hexagonal Ta2NbN3 (P-6) / PET-OMAD-S (machine-learned potential) / bulk modulus 284 GPa
spinel CdY2Se4 / MACE-MPA-0 (machine-learned potential) / volume 29.9 Å³ per atom
tetragonal TiWTe8 (P422) / PBEsol / lowest optical phonon at the zone centre (negative if imaginary) -35.13 cm⁻¹
orthorhombic Pr5Mn11Ni6 (Cmmm) / PBE / volume 17.8 Å³ per atom